DFT results

crystal	space group	functional	remark	density of states within about 0.2 eV of the Fermi level [states/eV per atom]
Ru4GeP	P4mm	rev-vdW-DF2	doubtful: the average over energy may be far from the value at the Fermi level itself, and can even change the other way	1.053
orthorhombic YbSi	Cmcm	WC	doubtful: the average over energy may be far from the value at the Fermi level itself, and can even change the other way	2.870